Computed values

PF3-precovered Ru(0001) (2.9 PF3 per nm²) with adsorbed (CH3)3CNH2, 1.02 nm² cell by rev-vdW-DF2 (remark: this method missed its lab check on clean surfaces) → adsorption energy, with more negative values meaning stronger binding -1.68 eV, adsorption energy difference from the bare surface (positive if weaker) -0.24 eV
Al(C2H5)3 adsorbed on the Al-terminated Al3Ti(110) surface pre-covered by 12.9 F nm⁻², 1.4 nm² cell by optB88-vdW//rev-vdW-DF2 (remark: the same calculation in rev-vdW-DF2 missed its lab check on clean surfaces; the surface itself rearranges; the search may have missed a lower arrangement of the layer; may include a further rebuilding of the surface) → adsorption energy, with more negative values meaning stronger binding -1.35 eV
SiH2Cl2* on Si-terminated NiSi2(111) precovered with 15.6 Si*/nm², 1.15 nm² cell by RPBE//rev-vdW-DF2 (remark: the same calculation in rev-vdW-DF2 missed its lab check on clean surfaces) → adsorption energy, with more negative values meaning stronger binding 0.20 eV, adsorption energy difference from the bare surface (positive if weaker) 0.01 eV
SiCl4 adsorbed on Ru/Si-terminated CsCl-type RuSi(110) precovered with 6.2 Cl per nm², 0.97 nm² cell by r2SCAN+rVV10//rev-vdW-DF2 (remark: the same calculation in rev-vdW-DF2 missed its lab check on clean surfaces) → adsorption energy, with more negative values meaning stronger binding -0.38 eV, adsorption energy difference from the bare surface (positive if weaker) 0.15 eV
W(CO)6 adsorbed on germanium (100)-(2×1) with one OH and one H on every dimer, the OH groups lined up on the same side of the row, coverage 0.78 per nm², intact by ωB97M-V//r2SCAN+rVV10 (remark: not checked against measurements) → E_ad (negative values indicate attraction to the surface) -0.64 eV
CO-precovered Mo(110) (10.7 CO per nm²) with adsorbed N2O, 1.12 nm² cell by rev-vdW-DF2 (remark: this method missed its lab check on clean surfaces; an adsorbed state may be short-lived) → adsorption energy, with more negative values meaning stronger binding -1.33 eV
AlH(CH3)2_ad on the RhAl(110) facet terminated by both Al and Rh and already bearing PF3 at a surface density of 3.0 nm⁻², 1.01 nm² cell by optB88-vdW//rev-vdW-DF2 (remark: the same calculation in rev-vdW-DF2 missed its lab check on clean surfaces) → adsorption energy, with more negative values meaning stronger binding -2.17 eV
RhF6/RhSi(011) (MnP-type, b < a < c setting, Si-terminated) with 12.6 H/nm² preadsorbed, 1.58 nm² cell by r2SCAN+rVV10//rev-vdW-DF2 (remark: the same calculation in rev-vdW-DF2 missed its lab check on clean surfaces; it may split as it lands) → adsorption energy, with more negative values meaning stronger binding -5.84 eV, adsorption energy difference from the bare surface (positive if weaker) 1.03 eV